HSE06 with spin-orbit coupling gives cubic Bi1 K1 Na2 in Fm-3m an inversion energy by HSE06 (negative if inverted) of -0.07 eV, a spin-orbit splitting of the valence top by HSE06 of 1.97 eV and a height of the fourfold level over the branch point by HSE06 of -0.27 eV.